DFT results

crystal  space group  system  method  remark  result
perovskite cell of 8 BaTiO3 units with co-substitution of 1 Ba by Na and 1 Ti by Ta  -  one quasirandom supercell, unstressed, monoclinic Cm, pseudocubic a ≤ b ≤ c, single domain at T = 0 K under constant strain  LDA  the same calculation in r2SCAN+rVV10 missed its lab check; seems to include a switch that may be irreversible; the cell is polar, so this may be a frozen ferroelectric's response  large-signal permittivity along b over ±1 MV/cm 240; electric-field-induced polarisation at 1 MV/cm along the stiffer of +b and −b 5.63 μC cm⁻²; stored energy density U under an electric field of 1 MV/cm in the less polarizable sense along b 2.63 J/cm³; P(1 MV/cm) − P(0) along the softer sense of b 36.71 μC cm⁻²; stored energy density ∫E dP from 0 to 1 MV/cm along b, on the softer side of the P–E curve 2.20 J/cm³
a 3-atom Bi cluster on hydroxylated α-Al2O3(0001), with 15.3 bridging OH per nm²  -  lowest form found, unreacted with the surface  r2SCAN+rVV10  this method missed its lab check; the flat form isn't level  energy gain per atom on clustering of isolated adatoms (positive if clustering is favourable) 1.49 eV; energy to remove one atom from the cluster as an isolated adatom 2.20 eV; Eb = (E_slab + n E_atom − E_cluster/slab)/n 1.78 eV
rearranged form of bare monoclinic HfO2(001), then modified (added HCl: 0.9 per nm²)  -  recoil ejection of Hf from the surface, 0 K, 1.06 nm² cell, Hf kicked outward along the normal, 5 Hf-O and 1 Hf-Cl bonds to the surface, 1.97 Å below the topmost atom  r2SCAN molecular dynamics  not checked against measurements; it probably comes clear as an ion, and the cost of making it neutral is counted; may be off, as the trajectory didn't conserve energy well  outward translational energy of desorbed HfClO2 (estimated, 17.58 eV recoil) 0.18 eV
reaction Rh(hfac)(CO)* → Rh(hfac)* + CO* on Rh(100)  -  hfac: hexafluoroacetylacetonate  optB88-vdW//rev-vdW-DF2  the same calculation in rev-vdW-DF2 missed its lab check  activation energy from the adsorbed reactant 0.45 eV
hydroxylated monoclinic ZrO2(001) surface bearing 7.5 bridging OH per nm²  -  reaction O-Ti(OiPr)3* + H2O → O-Ti(OH)(OiPr)2* + iPrOH (co-reactant's ligand exchange; following O-H* + Ti(OiPr)4 → O-Ti(OiPr)3* + iPrOH; the grafted Ti is bonded to two O and one OH of the surface), 1.07 nm² supercell  r2SCAN+rVV10  -  top of the slab's occupied states referenced to vacuum before the step -6.19 eV; slab LUMO energy relative to vacuum before the reaction step -2.14 eV; outward dipole moment of the cell at the transition state relative to the unreacted surface 0.24 e Å
cubic InAl3As4  P-43m  Ge on the In site (Ge_{In}), chemically ordered alloy  r2SCAN  -  Bader charge of the Ge atom in charge state +1 0.55 e
rock-salt ZnO with 4.17% Al substitution and 2.08% compensating cation vacancies (both per cation site)  -  zero stress, one Zn45Al2O48 special quasirandom structure (SQS)  r2SCAN+rVV10  -  V per cation 19.08 Å³
amorphous In-Zn oxide (In:Zn = 2:1)  -  O atom (bonded to 2 In and 1 Zn; 3.41 Å from the defect) at an O vacancy with one H 2.7 Å away (charge -1; as H on metal; the missing O was bonded to 3 In and 1 Zn; the metals nearest to the vacant site are In at 1.5 Å, In at 2.1 Å, Zn at 2.2 Å, In at 2.4 Å and In at 3.7 Å)  LAK on r2SCAN geometries  such values missed their lab check; a learned potential made the glass; it may ionize in a larger cell; metals trap two of the electrons, and in HSE06 such forms are almost never as stable as charge +1  ¹⁷O NMR quadrupolar coupling parameter C_Q 4.26 MHz
InAlP2 (P-4m2) doped with magnesium to 3.4×10²⁰ cm⁻³ (3.12% of the indium sites)  -  neutral dopants arranged periodically in an ordered alloy, fixed undoped r2SCAN cell, without spin-orbit interaction  r2SCAN  not checked against measurements  doping-induced valence band edge shift (aligned at the host cores) 0.027 eV; spectral weight retained by the valence band edge 97 %; Mg-projected weight of the valence-band edge 0.3 %; energy shift of the bottom of the conduction band on doping, with the cores of the host atoms lined up 0.029 eV; retained spectral weight at the conduction band minimum (CBM) 99 %; atom-projected weight of Mg at the conduction band edge EC 0.2 %
reaction Ni(CH2CHCH2)(Cp)* → Ni(CH2CHCH2)* + (Cp)* on Al/Ni-terminated NiAl(110) precovered with 12.8 Al per nm²  -  surface cell area 0.94 nm²  rev-vdW-DF2  this method missed its lab check on clean surfaces' barriers; the barrier may be far too high, as the path may not begin at the reactant's lowest pose; the saddle has no imaginary mode on a rigid slab; DFT didn't follow the whole path  transition-state energy relative to the gas-phase reactant -0.88 eV
PtSSe/ZrS2 heterobilayer (top/bottom) in AbC/BaC stacking, upper layer S-Pt-Se bottom to top  -  stacking order: bottom → top, anions: uppercase, in-plane lattices: strained to match  LDA  not checked against measurements  VBM relative to the vacuum level above -5.530 eV; conduction band edge with respect to the vacuum level above the slab -5.137 eV
the reaction SiH2I2* → SiHI2* + H* on Co/Si-terminated CoSi(100) precovered with 0.6 iPr-dad per nm²  -  1.56 nm² cell, iPr-dad: 1,4-diisopropyl-1,4-diazabutadiene  optB88-vdW//rev-vdW-DF2  the same calculation in rev-vdW-DF2 missed its lab check on clean surfaces' barriers; an adsorbed state may be short-lived; it may split as it lands  activation energy from the adsorbed reactant 0.27 eV
otherwise hydrogen-terminated Ge(001) 2x1 surface  -  reaction Si3H8(g) → Si3H7* + H* (dissociative adsorption) at the two atoms of one dimer (bare Ge and bare Ge), 2.56 nm² surface cell  RPBE//r2SCAN+rVV10  r2SCAN+rVV10 missed its lab check on barriers  ΔE‡ (from the adsorbed state) 0.41 eV; ΔE‡ measured from the infinitely separated reactants 0.81 eV; reverse barrier height Eb,rev 1.57 eV; overall barrier height, largest energy difference between any state and a later, higher one 0.81 eV
Tb-doped polar orthorhombic Hf0.5Zr0.5O2 (Pca2₁) with Tb on 6.25% of cation sites and charge-compensating vacancies on 1.56% of O sites  -  unstressed, one Hf15Zr15Tb2O63 SQS, uniform polarization inversion, SA-type oxygen displacement across the cation planes, Pbcm structure on the path  r2SCAN+rVV10  4f levels left out  volume per cation at the transition state 33.18 Å³; calculated E_gap (at the transition state) 3.85 eV
clean Cu(111) surface  -  C atom (bonded to 2 H, N and C; one of 4 alike) of intact adsorbed Zr(NEtMe)4, areal coverage of 0.67 per square nanometer  PBEsol ΔSCF on r2SCAN+rVV10 geometries  not checked against measurements  core-level C 1s binding-energy shift (relative to C bonded to 2 H, N and C in gaseous Zr(NEtMe)4, after adding the adsorbate-free surface's work function) -0.34 eV
wurtzite AlN  P63mc  Ga on Al's site next to Zn on Al's site, charge +1, spin 1, about Cs symmetry, nucleus: Al with 4 N at 1.87 to 1.91 Å, 1.91 Å from the atom with the most spin  PBEsol on HSE06 geometries  -  ²⁷Al quadrupolar coupling constant 3.59 MHz; ∫(ρ↑ − ρ↓) dV over the atom's Voronoi cell 0.002 electrons
oxygen vacancy near the a-SiO2/β-Ga2O3(-201) interface  -  1.7 Å into the β-Ga2O3 layer from interface 2, site with 3 gallium neighbours  TASK  one site in one model; a nearby site is lower; a lower state of another sort isn't counted; not converged with the cell's size; the same calculation in HSE06 missed its lab check  (+2/0) charge transition level above the VBM of β-Ga2O3 2.31 eV
gaseous Se(NHMe)(NEtMe)  -  name: (ethylmethylamido)(methylamido)selenium  ωB97M-V without VV10//ωB97X-D3(BJ)  -  μ 2.03 D
perovskite BaTiO3 with 4 Ca for Ba and 4 Hf for Ti in 8 formula units  -  one quasi-random cell, stress-free, space group P1  PBEsol  not checked against measurements  calculated E_gap 2.60 eV
Si-C bond cleavage of the SiF3-CH2Cl cluster by F⁻ in aqueous solution (pristine or plasma-exposed low-k film model)  -  3 additional explicit water molecules, 1 M etchant, associative mechanism  PBE0-D3(BJ)/SMD//B3LYP-D4  this method missed its lab check; the change with temperature is unreliable  lg(k/s⁻¹) per bond from Eyring theory at 80 °C and c(etchant) = 1 mol/L -3.9
the gas-phase protolysis Ga(CH3O)2F + CH3OH → Ga(CH3O)3 + HF  -  -  ωB97M-V//ωB97X-D3(BJ)  -  ΔrH(298 K) 29.5 kJ/mol; Gibbs free energy of the products relative to the reactants at 100 °C and 1 bar 35.6 kJ/mol; Gibbs free energy of the products relative to the reactants at 200 °C and 1 bar 37.8 kJ/mol; Gibbs free energy of the products relative to the reactants at 300 °C and 1 bar 40.0 kJ/mol; Gibbs free energy of the products relative to the reactants at 400 °C and 1 bar 42.1 kJ/mol
O adatom on Ir(211) precovered with 9.1 CO per nm²  -  surface cell area 1.09 nm²  r2SCAN+rVV10//rev-vdW-DF2  the same calculation in rev-vdW-DF2 missed its lab check on clean surfaces  ΔE_form (ref. H2O(g) and H2(g)) 1.05 eV; change in adsorption energy relative to the clean surface (positive = weaker binding) 1.27 eV
subsurface interstitial N under the Al-terminated γ-TiAl(110) surface  -  indices of the four-atom cell, 1.5 N atoms/nm², most stable site 2.15 to 5 Å deep  rev-vdW-DF2  this method missed its lab check on pure metals  ΔE_abs for NH3(g) → N(abs) + 3/2 H2(g) (negative if exothermic) -1.37 eV; energy referenced to nitrogen adsorbed on the surface -0.14 eV
amorphous In-Ga-O with In:Ga = 2:1  -  In atom (bonded to 6 O; 3.74 Å from the defect) at an O vacancy holding two H (charge 0; as two H on metals; the missing O was bonded to 2 In and 1 Ga; nearest metals Ga at 1.9 Å, In at 2.0 Å, In at 2.1 Å, In at 3.4 Å and In at 3.8 Å)  r2SCAN  not checked against measurements; a learned potential made the glass; the structure isn't a minimum in HSE06; includes a lasting rearrangement of the glass; with the core hole its sign may differ  initial-state indium 1s core-electron binding energy minus its mean value in the film without defects 0.21 eV; initial-state In 1s core-level shift (CLS) from the same atom's binding energy in the pristine structure -0.33 eV
InGaZnO4 in the amorphous phase  -  H atom (neighbours In at 1.80 Å (which has 4 O), In at 2.30 Å (5 O); nearest O at 2.65 and 2.77 Å) at an O vacancy holding one H (charge 0; as H on metal; the missing O was bonded to 3 In; nearest metals In at 2.0 Å, In at 2.2 Å, In at 2.3 Å, Zn at 3.1 Å and In at 3.1 Å)  r2SCAN  not checked against measurements; a learned potential made the glass; the structure isn't a minimum in HSE06; it may ionize in a larger cell; this form is never the stable one in HSE06  ¹H isotropic hyperfine parameter a 78.4 MHz; ¹H hyperfine interaction along the principal axis of weakest coupling 75.7 MHz; intermediate-magnitude principal value of the ¹H hyperfine tensor 76.1 MHz; principal hyperfine parameter Aii of ¹H (largest in magnitude) 83.2 MHz
reaction of the HF2⁻ anion with SiF3–OSi(OH)3 (model compound for SiO2) that cleaves the Si–O linkage in water  -  6 additional explicit water molecules, 1 M etchant, associative mechanism  ωB97M-V/SMD//B3LYP-D4  this method missed its lab check  IM3 adduct electronic energy (vs. free reactants) -130.0 kJ/mol; Eel(TS4, Si–O cleavage) − Eel(separated reactants) -94.9 kJ/mol; relative electronic energy of the product complex (separated reactants set to zero) -121.6 kJ/mol
HfZrO4  Pc  Mg-C pair (Mg_{Hf}–C_{O}), polar orthorhombic phase, Hf and Zr in alternate (001) planes, charge -1, spin 1/2, on the O site with 2 Hf and 1 Zr at a mean 2.11 Å, about C1 symmetry, nucleus: Hf with 6 O at 2.10 to 2.38 Å and 1 C at 2.21 Å, 2.21 Å from the atom with the most spin  PBEsol on HSE06 geometries  the isotropic part lacks core polarization  ¹⁷⁷Hf isotropic hyperfine parameter a_iso 116 MHz; dipolar ¹⁷⁷Hf hyperfine coupling constant T (A∥ = a_iso + 2T) 9.33 MHz
short-circuited Ti/wz-Al0.86B0.14N/Ti heterostructure with all layers (0001)-oriented  -  single-domain film 8 cation planes thick, less abundant cation ordered in zigzag chains, hexagonal close-packed titanium strained to match the film  spin-polarized r2SCAN+rVV10 on geometries relaxed without spin  the same calculation in r2SCAN+rVV10 missed its lab check; an electrode reconstructed; an interface reacted; includes any change in the interface's bonding  Φn(P away from electrode) − Φn(P toward electrode) 0.00 eV
alpha-GaN  -  N-Al pair (N_{i}–Al_{Ga}), charge 0, C1 symmetry, local vibrational mode: the 4th highest of 6, in a phonon gap  r2SCAN  -  fraction of the mode's kinetic energy on one N atom 1.37 Å from the defect N atom 0.40; kinetic energy distribution (KED) fraction for the Al atom in the defect 0.16; fractional contribution to the mode kinetic energy from a Ga neighbour 1.86 Å away from the N of the defect 0.10; squared amplitude of the normalized mass-weighted eigenvector on a nearby Ga atom (larger value of 2 such atoms) 0.09; mode kinetic energy fraction on the smaller contributor of 2 nearby Ga atoms 0.08
clean anatase TiO2(101) surface  -  ordered monolayer of the carboxylic acid C12H25NO2 (R-COOH → RCOO* + H*, R = 11-aminoundecyl, H* on a surface anion), Γ = 5.17 molecules nm⁻², 2/cell  rev-vdW-DF2  -  number of gauche dihedrals in the tail chains 0 per cell; ⟨N_bonds⟩ (molecule–surface) 1 per molecule; average O–Ti bond length (molecule–surface) 1.92 Å
Si(100)-(2×1), with one H on each dimer atom  -  band of the antisymmetric C-H stretch of CH2 bonded to two C (one mode per cell) at the reacting site after the step Si-H* + Ru(EtCp)(dmpd) → Si-Ru(EtCp)* + Hdmpd (dmpd = 2,4-dimethylpentadienyl), 1.2 nm² cell  rev-vdW-DF2  the product may have lower forms  harmonic vibrational frequency 2939 cm-1
surface reaction Hf(NH3)I_ads → Hf(NH3)_ads + I_ads on HfN(100), Hf/N termination  -  -  optB88-vdW//rev-vdW-DF2  this method puts whole depositions too far uphill  reaction energy at infinite separation of the adsorbed species 0.53 eV